{"compound": "titanium trialuminide", "space_group": "I4/mmm, #139", "system": "Cl on Al's site near Al on Ti's site, D0_22 structure", "method": "PBEsol + defect scattering theory", "remark": "not checked against measurements", "direction-averaged residual resistivity per atomic percent in the dilute limit [μΩ cm per at.%]": 41.0}
{"compound": "elemental silicon", "system": "substitutional bismuth dopant next to a substitutional carbon dopant, most favourable atomic arrangement for each defect charge", "method": "HSE06 hybrid DFT", "ΔEf (q = -1, EF = E_VBM) at a hydrostatic volume change ΔV/V0 = -1.5% [meV]": -66, "ΔEf (q = -1, EF = E_VBM) at a hydrostatic volume change ΔV/V0 = +1.5% [meV]": 59, "change in defect formation energy at -2% biaxial strain in the (001) plane, most favorable orientation, charge state -1, Fermi level at the VBM [meV]": -248, "ΔE_form (-1% strain, uniaxial stress ∥ [110], q = -1, EF at VBM, most stable orientation) [meV]": -165, "ΔE_form (+1% strain, uniaxial stress ∥ [110], q = -1, EF at VBM, most stable orientation) [meV]": -88}